LAK on r²SCAN geometries predicts that an In atom (bonded to 6 O; 3.87 Å from the defect) at an O vacancy holding two H (charge +2; as one H on metal and a hydroxyl; the missing O was bonded to 2 In and 1 Ga; nearest metals Ga at 1.9 Å, In at 2.0 Å, In at 2.3 Å, Ga at 3.3 Å and Zn at 3.6 Å) in amorphous InGaZnO4 quenched at 3 K/ps (remark: such values missed their lab check, which had only other elements; a learned potential made the glass) has a ¹¹⁵In nuclear quadrupole coupling constant (C_Q) of 192 MHz.
HSE06 on r²SCAN geometries gives an In atom (bonded to 5 O at 2.08 to 2.27 Å) in In2O3 in the amorphous phase (defect-free, quenched sample 4) (remark: such values missed their lab check, which had only other elements; a learned potential made the glass) a ¹¹⁵In nuclear quadrupole coupling constant (C_Q) of -200 MHz.
LAK on r²SCAN geometries gives an In atom (neighbours O at 2.04, 2.20, 2.21, 2.35 and 2.43 Å; H at 1.89 Å; nearest metal Zn at 3.18 Å; 1.89 Å from the defect) at an O vacancy holding one H (charge +1; as H on metal; the missing O was bonded to 3 In and 1 Zn; nearest metals Zn at 1.6 Å, In at 2.1 Å, In at 2.6 Å, Zn at 3.0 Å and In at 3.0 Å) in amorphous In-Ga-Zn oxide (In:Ga:Zn = 5:1:3) (remark: such values missed their lab check, which had only other elements; a learned potential made the glass) a ¹¹⁵In nuclear quadrupole coupling constant (C_Q) of -281 MHz and an EFG asymmetry parameter η of 0.68.
HSE06 on r²SCAN geometries predicts that an In atom (with a share of the trapped electrons; neighbours O at 2.10, 2.25, 2.27 and 2.29 Å; nearest metal Ga at 2.88 Å; 1.88 Å from the defect) at an O vacancy (charge 0; the missing O was bonded to 2 In and 2 Ga; nearest metals In at 1.9 Å, Ga at 2.2 Å, In at 2.3 Å, Ga at 2.4 Å and In at 2.9 Å) in amorphous mixed oxide of indium, gallium and zinc in the atomic proportions 3:2:1 (remark: such values missed their lab check, which had only other elements; a learned potential made the glass) has a ¹¹⁵In nuclear quadrupole coupling constant (C_Q) of -334 MHz and an EFG asymmetry parameter η of 0.76.
LAK on r²SCAN geometries predicts that an In atom (bonded to 6 O; to 5 O without the defect; 2.84 Å from the defect) at interstitial H (charge -1; as a hydroxyl; nearest metals In at 2.5 Å, In at 2.8 Å, In at 2.8 Å, Ga at 2.8 Å and Zn at 2.9 Å) in amorphous mixed oxide of indium, gallium and zinc in the atomic proportions 10:1:1 (remark: such values missed their lab check, which had only other elements; a learned potential made the glass; it may ionize in a larger cell; metals trap two of the electrons, and in HSE06 such forms are almost never as stable as charge +1; includes a lasting rearrangement of the glass) has a ¹¹⁵In nuclear quadrupole coupling constant (C_Q) of -98 MHz.
HSE06 on r²SCAN geometries predicts that an In atom (bonded to 6 O; 2.25 Å from the defect) at an O vacancy holding one H (charge -1; as H on metal; the missing O was bonded to 1 In, 2 Ga and 1 Zn; nearest metals Ga at 1.8 Å, In at 2.0 Å, In at 2.2 Å, Zn at 2.5 Å and In at 3.2 Å) in amorphous mixed oxide of indium, gallium and zinc in the atomic proportions 1:2:1 (remark: such values missed their lab check, which had only other elements; a learned potential made the glass; the structure isn't a minimum in HSE06; metals trap two of the electrons, and in HSE06 such forms are almost never as stable as charge +1) has a ¹¹⁵In nuclear quadrupole coupling constant (C_Q) of -140 MHz.
HSE06 on r²SCAN geometries gives an In atom (bonded to 6 O; 3.91 Å from the defect) at interstitial H (charge -1; as a hydroxyl; nearest metals In at 2.6 Å, In at 2.7 Å, In at 2.8 Å, In at 2.9 Å and In at 2.9 Å) in amorphous In-Zn oxide (In:Zn = 5:1) (remark: such values missed their lab check, which had only other elements; a learned potential made the glass; it may ionize in a larger cell; metals trap two of the electrons, and in HSE06 such forms are almost never as stable as charge +1; includes a lasting rearrangement of the glass) a ¹¹⁵In nuclear quadrupole coupling constant (C_Q) of 351 MHz.
HSE06 on r²SCAN geometries predicts that an In atom (bonded to 5 O and 1 H; to 6 O without the defect; 2.02 Å from the defect) at an O vacancy holding one H (charge -1; as H on metal; the missing O was bonded to 2 In and 2 Zn; nearest metals In at 1.7 Å, Zn at 1.9 Å, Zn at 2.0 Å, Zn at 2.6 Å and Zn at 3.3 Å) in amorphous mixed oxide of indium, gallium and zinc in the atomic proportions 1:1:2 (remark: such values missed their lab check, which had only other elements; a learned potential made the glass; it may ionize in a larger cell; metals trap two of the electrons, and in HSE06 such forms are almost never as stable as charge +1; includes a lasting rearrangement of the glass) has a ¹¹⁵In nuclear quadrupole coupling constant (C_Q) of 208 MHz.
r²SCAN gives an In atom (bonded to 5 O at 2.01 to 2.21 Å) in amorphous mixed oxide of indium, gallium and zinc in the atomic proportions 4:2:3 (defect-free, quenched sample 3) (remark: such values missed their lab check, which had only other elements; a learned potential made the glass) a ¹¹⁵In nuclear quadrupole coupling constant (C_Q) of -155 MHz and an EFG asymmetry parameter η of 0.34.
LAK on r²SCAN geometries predicts that an In atom (bonded to 4 O at 2.05 to 2.15 Å) in amorphous mixed oxide of indium, gallium and zinc in the atomic proportions 2:1:1 (defect-free, quenched sample 5) (remark: such values missed their lab check, which had only other elements; a learned potential made the glass) has a ¹¹⁵In nuclear quadrupole coupling constant (C_Q) of 365 MHz.
HSE06 on r²SCAN geometries predicts that an In atom (bonded to 6 O; 3.80 Å from the defect) at an O vacancy (charge +2; the missing O was bonded to 1 In and 3 Zn; nearest metals Zn at 2.0 Å, Zn at 2.2 Å, Zn at 2.5 Å, In at 2.6 Å and Zn at 3.4 Å) in a-In-Zn-O (cation ratio In:Zn = 1:1) (remark: such values missed their lab check, which had only other elements; a learned potential made the glass) has a ¹¹⁵In nuclear quadrupole coupling constant (C_Q) of -143 MHz.
r²SCAN predicts that an In atom (bonded to 5 O at 2.03 to 2.32 Å) in amorphous mixed oxide of indium, gallium and zinc in the atomic proportions 5:1:6 (defect-free, quenched sample 2) (remark: such values missed their lab check, which had only other elements; a learned potential made the glass) has a ¹¹⁵In nuclear quadrupole coupling constant (C_Q) of -247 MHz and an EFG asymmetry parameter η of 0.49.
r²SCAN gives an In atom (bonded to 6 O; 3.46 Å from the defect) at an O vacancy holding one H (charge -1; as H on metal; the missing O was bonded to 2 In and 2 Zn; nearest metals Ga at 1.6 Å, In at 1.6 Å, Zn at 2.1 Å, Ga at 3.2 Å and Zn at 3.4 Å) in amorphous mixed oxide of indium, gallium and zinc in the atomic proportions 3:1:1 (remark: such values missed their lab check, which had only other elements; a learned potential made the glass; it may ionize in a larger cell; metals trap two of the electrons, and in HSE06 such forms are almost never as stable as charge +1) a ¹¹⁵In nuclear quadrupole coupling constant (C_Q) of -238 MHz and an EFG asymmetry parameter η of 0.39.
r²SCAN gives an In atom (bonded to 6 O; 3.94 Å from the defect) at interstitial H (charge -1; as H on metal; nearest metals Zn at 1.9 Å, In at 1.9 Å, In at 2.1 Å, In at 3.2 Å and In at 3.3 Å) in amorphous mixed oxide of indium, gallium and zinc in the atomic proportions 2:2:1 (remark: such values missed their lab check, which had only other elements; a learned potential made the glass; usually not the lowest form at this charge) a ¹¹⁵In nuclear quadrupole coupling constant (C_Q) of -103 MHz and an EFG asymmetry parameter η of 0.58.
LAK on r²SCAN geometries predicts that an In atom (bonded to 5 O; 2.58 Å from the defect) at interstitial H (charge +1; as a hydroxyl; nearest metals Ga at 2.4 Å, In at 2.5 Å, Ga at 2.5 Å, In at 2.6 Å and In at 3.3 Å) in a-In-Ga-O (cation ratio In:Ga = 3:1) (remark: such values missed their lab check, which had only other elements; a learned potential made the glass) has a ¹¹⁵In nuclear quadrupole coupling constant (C_Q) of -50 MHz.